Within DFT-r2SCAN, an O atom (bonded to 3 In and 1 Ga; 3.85 Å from the defect) at an O vacancy (charge 0; the missing O was bonded to 2 In and 1 Ga; nearest metals Ga at 1.4 Å, In at 2.1 Å, In at 2.5 Å, Ga at 2.9 Å and Ga at 3.3 Å) in a-InGaO (In:Ga = 1:2) (remark: not checked against measurements; a learned potential made the glass; with the core hole its sign may differ) is found to have an initial-state O 1s core-level shift (CLS) from the mean O binding energy in the defect-free film of 0.28 eV and an initial-state O 1s core-level binding energy shift relative to the same atom in the defect-free structure of -0.16 eV.

An O atom (bonded to 1 Ga and 3 Zn; 2.82 Å from the defect) (the higher in shift of 2 such) at an O vacancy (charge 0; the missing O was bonded to 4 Zn; nearest metals Zn at 1.5 Å, Zn at 1.6 Å, Zn at 1.9 Å, Zn at 2.2 Å and Zn at 3.1 Å) in a-GaZnO (Ga:Zn = 1:2) was studied in DFT-r2SCAN (remark: not checked against measurements; a learned potential made the glass; with the core hole its sign may differ), where its initial-state O 1s core-level shift (CLS) from the mean O binding energy in the defect-free film equals 0.55 eV and its initial-state O 1s core-level binding energy shift relative to the same atom in the defect-free structure equals 0.11 eV.